DFT results

## LaH2F in P6/mmm, +1.6% uniaxial strain along [11-20]
PBEsol results
calculated direct band gap: 2.290 eV

## IrNi2PdSi4 in #6
PET-OMat-S (machine-learned potential) results
bulk modulus B<sub>0</sub>: 170 GPa

## YSc4N5 in I4/m
r2SCAN results
Θ<sub>D</sub> (elastic): 823.7 K

## orthorhombic CuGaAsCl in I2<sub>1</sub>2<sub>1</sub>2<sub>1</sub>, under biaxial strain of -2.4% in the (100) plane
PET-OMat-S (machine-learned potential) results
E<sub>strain</sub>: 4.192 meV atom⁻¹
mean in-plane normal stress in the tension-positive convention: -1.249 GPa

## AlN (aluminium nitride)
GW (G₀W₀@PBE) results
calculated VBM–CBM gap: 5.78 eV
measured: band gap = 6.2 eV (2H, 300 K)

## Ni4Zn in R-3m
PBEsol results
electronic density of states near the Fermi level (within about 0.2 eV): 1.462 states/eV per atom
spin polarization P close to the Fermi level: -63.33 %
largest atomic spin magnetic moment: 0.578 μB

## tetragonal MoMnAl in I4mm
PBE results
electronic density of states near the Fermi level (within about 0.2 eV): 0.465 states/eV per atom
mean Fermi velocity ⟨v<sub>F</sub>⟩: 3.388 10⁵ m/s

## trigonal In<sub>3</sub>GaSe<sub>4</sub> in P3m1, -1% [0001] uniaxial strain
PBE+D3 results
calculated direct band gap: 0.259 eV

## orthorhombic BaSrRu<sub>2</sub>O<sub>6</sub> in Amm2
PBE results
mean atomic volume: 12.9 Å3/atom

## rhombohedral Sb<sub>2</sub>PAs in R3m
PBE results
electronic density of states near the Fermi level (within about 0.2 eV): 0.202 states/eV per atom

## tetragonal Li<sub>2</sub>TaPO<sub>6</sub> in P4/m
PET-OMat-S (machine-learned potential) results
bulk modulus B<sub>0</sub>: 181 GPa

## trigonal W<sub>2</sub>STe<sub>3</sub> in P3m1
rev-vdW-DF2 results
density ρ: 9.285 g/cm3
mean nearest-neighbor separation: 2.637 Å
a-axis lattice constant: 3.438 Å
lattice parameter c: 13.67 Å
⟨d⟩ from the W site to its 6 NNs: 2.661 Å

## hexagonal Rb<sub>4</sub>PBr in P-6m2
PBE+D3(BJ) results
calculated VBM–CBM gap: 0.00 eV

## rhombohedral CdSnAs<sub>2</sub> (cadmium tin diarsenide) in R-3m
r2SCAN results
polycrystalline longitudinal elastic wave velocity v<sub>l</sub>: 4.017 km/s
speed of sound (shear waves, polycrystal): 2.078 km/s
Θ<sub>D</sub> (elastic): 244.2 K
measured: CdSnAs2 (I-42d): transverse speed of sound = 2.06 km/s, Debye temperature = 234 K (from lattice thermal conductivity and specific heat near 4 K)

## hexagonal Ca<sub>2</sub>Ag<sub>2</sub>CTe in P-6m2, same cell size and shape as Sr<sub>2</sub>Ag<sub>2</sub>CTe
PBE results
remark: doubtful
electronic density of states near the Fermi level (within about 0.2 eV): 0.036 states/eV per atom

## wolframite-type zinc tungsten oxide, under biaxial strain of -2% in the (100) plane
mBJ results
calculated direct band gap: 4.033 eV